rutile SnO2 (space group P42/mnm), Fe on Sn's site, charge +1, spin 3/2, about D2h symmetry, nucleus: Sn with 6 O at 2.06 to 2.09 Å, 5.86 Å from the atom with the most spin, mean of 4 alike by DD-PBE0 on HSE06 geometries (remark: the ground state is unsure; the isotropic part lacks core polarization) -> Fermi contact term of the ¹¹⁹Sn hyperfine interaction -2.42 MHz, axial hyperfine parameter b(¹¹⁹Sn) in A∥ = a + 2b -0.35 MHz
InGaZnO4 (space group P2/m), Sn on Ga's site next to a vacancy of Ga, Ga and Zn ordered in rows, charge -1, spin 1/2, about C1 symmetry, nucleus: Sn with 5 O at 1.94 to 2.06 Å, part of the defect, 4.01 Å from the atom with the most spin by HSE06 (remark: this charge is never the stable one; the isotropic part lacks core polarization) -> Fermi contact term of the ¹¹⁹Sn hyperfine interaction 3.77 MHz, axial hyperfine parameter b(¹¹⁹Sn) in A∥ = a + 2b 0.37 MHz